DFT results

- TaCo$_2$ (Fd-3m, #227), Re on the Ta site, 1 in 8: PBEsol+DMFT largest lasting moment of a d shell in the paramagnet 0.262 μB, largest instantaneous moment of a d shell 1.480 μB
- ScTiIrCo (F-43m, #216), Hf on the Ti site, 1 in 8: PBEsol+DMFT largest lasting moment of a d shell in the paramagnet 0.634 μB, largest instantaneous moment of a d shell 1.595 μB
- SrFe$_2$NAs (Cmcm, #63): PBEsol+DMFT largest lasting moment of a d shell in the paramagnet 0.635 μB, largest instantaneous moment of a d shell 1.930 μB, mass enhancement of the quasiparticles 1.778
- Fe$_5$Ga (Cmmm, #65), (100) facet, 5.9 Å film: PBEsol+DMFT largest lasting moment of a d shell in the paramagnet 2.404 μB, largest instantaneous moment of a d shell 2.681 μB
- Mn$_3$GaC (R-3m, #166), Si on the Ga site, 1 in 7: PBEsol+DMFT largest lasting moment of a d shell in the paramagnet 2.341 μB, largest instantaneous moment of a d shell 2.885 μB
- L10 CoPt (P4/mmm), Ni substituting for Pt, 1 in 16: PBEsol+DMFT largest lasting moment of a d shell in the paramagnet 1.224 μB, largest instantaneous moment of a d shell 1.780 μB
- trimanganese silicide (Fm-3m, #225): PBEsol+DMFT largest lasting moment of a d shell in the paramagnet 2.239 μB, largest instantaneous moment of a d shell 2.710 μB
- BaFeS$_2$O$_8$ (P-3, #147), neutral missing O atom (4-fold site), 36-atom cell: PBEsol+DMFT largest lasting moment of a d shell in the paramagnet 3.863 μB, largest instantaneous moment of a d shell 3.881 μB
- TiFe4Zn (F-43m), Mg substituting for Zn, 1 in 4: PBEsol+DMFT largest lasting moment of a d shell in the paramagnet 1.179 μB, largest instantaneous moment of a d shell 2.087 μB
- Mg2CuAs2O8 (P-1), neutral O vacancy (site 4 of 4), 26-atom cell: PBEsol+DMFT largest lasting moment of a d shell in the paramagnet 0.857 μB, largest instantaneous moment of a d shell 0.939 μB
- CuSiO3 (Pmma), Li substituting for Si, 12.5% Li: PBEsol+DMFT (remark: not the ground state) largest lasting moment of a d shell in the paramagnet 0.956 μB, largest instantaneous moment of a d shell 0.986 μB
- MnCu$_2$Al Heusler alloy, (110) facet, 6.2 Å film: PBEsol+DMFT largest lasting moment of a d shell in the paramagnet 3.640 μB, largest instantaneous moment of a d shell 3.752 μB
- Sc$_3$CoIn$_2$ (P4/mmm, #123), neutral native Co interstitial, 24-atom cell: PBEsol+DMFT largest lasting moment of a d shell in the paramagnet 0.597 μB, largest instantaneous moment of a d shell 1.509 μB
- CrCo2Ga (Fm-3m), Ge substituting for Ga, 1 in 8: PBEsol+DMFT largest lasting moment of a d shell in the paramagnet 2.574 μB, largest instantaneous moment of a d shell 3.057 μB
- H$_2$VSeO$_5$ (P-1, #2): PBEsol+DMFT largest lasting moment of a d shell in the paramagnet 1.043 μB, largest instantaneous moment of a d shell 1.605 μB
- NiTa$_2$F$_{12}$ (P-1, #2): PBEsol+DMFT largest lasting moment of a d shell in the paramagnet 1.927 μB, largest instantaneous moment of a d shell 1.946 μB
- CrCo$_3$, (0001) thin film, about 8 Å thick, with Fe for the outermost Co: PBEsol+DMFT largest lasting moment of a d shell in the paramagnet 1.137 μB, largest instantaneous moment of a d shell 2.386 μB, mass enhancement of the quasiparticles 2.135
- FeNiPt (Cmcm, #63): PBEsol+DMFT largest lasting moment of a d shell in the paramagnet 2.744 μB, largest instantaneous moment of a d shell 2.903 μB
- Hf2MoFe3 (R-3m): PBEsol+DMFT (remark: not the ground state) largest lasting moment of a d shell in the paramagnet 0.798 μB, largest instantaneous moment of a d shell 1.984 μB
- CaMnCl₄ (P2/m, no. 10), 2D sheet, 2 layers: PBEsol+DMFT largest lasting moment of a d shell in the paramagnet 4.877 μB, largest instantaneous moment of a d shell 4.889 μB
- VMn$_2$Al$_5$ (I4/mmm, #139), neutral missing vanadium atom, 32-atom cell: PBEsol+DMFT largest lasting moment of a d shell in the paramagnet 2.548 μB, largest instantaneous moment of a d shell 2.950 μB
- Cu3NiO4 (Fmmm): PBEsol+DMFT largest lasting moment of a d shell in the paramagnet 1.788 μB, largest instantaneous moment of a d shell 1.846 μB
- V$_2$Fe$_3$Si (P6$_3$/mmc, #194), (10-10) facet, 8.0 Å film: PBEsol+DMFT largest lasting moment of a d shell in the paramagnet 2.243 μB, largest instantaneous moment of a d shell 2.541 μB
- Pt$_3$Pd (P6$_3$/mmc, #194), (0001) facet, 4.6 Å film: PBEsol+DMFT largest lasting moment of a d shell in the paramagnet 0.089 μB, largest instantaneous moment of a d shell 0.774 μB, mass enhancement of the quasiparticles 1.040
- LaCuO3 (R-3c), Pb substituting for Cu, 1 in 8: PBEsol+DMFT largest lasting moment of a d shell in the paramagnet 0.339 μB, largest instantaneous moment of a d shell 0.967 μB
- HfMnIr$_2$ (Pmmm, #47), neutral missing Ir atom (site 1 of 2), 32-atom cell: PBEsol+DMFT largest lasting moment of a d shell in the paramagnet 3.713 μB, largest instantaneous moment of a d shell 3.853 μB
- Mn2FeAs (F-43m), (110) surface, 10.0 Å film: PBEsol+DMFT largest lasting moment of a d shell in the paramagnet 3.353 μB, largest instantaneous moment of a d shell 3.547 μB
- HfV$_6$P$_4$ (P-6m2, #187), neutral Hf-on-vanadium antisite defect (4-fold site), 33-atom cell: PBEsol+DMFT largest lasting moment of a d shell in the paramagnet 0.341 μB, largest instantaneous moment of a d shell 1.862 μB
- MnCo$_2$Ge (Fm-3m, #225), W on the Mn site, 1 in 8: PBEsol+DMFT largest lasting moment of a d shell in the paramagnet 3.397 μB, largest instantaneous moment of a d shell 3.577 μB
- La$_4$MnOSe$_6$ (P6$_3$mc, #186): PBEsol+DMFT largest lasting moment of a d shell in the paramagnet 4.789 μB, largest instantaneous moment of a d shell 4.812 μB
- MnAl$_4$, (110) thin film, about 9 Å thick ({210} on the underlying cubic axes), with In for the outermost Al: PBEsol+DMFT largest lasting moment of a d shell in the paramagnet 1.925 μB, largest instantaneous moment of a d shell 2.579 μB
- Cr$_3$GaC (Cmcm, #63), (110) facet, 5.4 Å film: PBEsol+DMFT largest lasting moment of a d shell in the paramagnet 1.448 μB, largest instantaneous moment of a d shell 2.484 μB, mass enhancement of the quasiparticles 2.126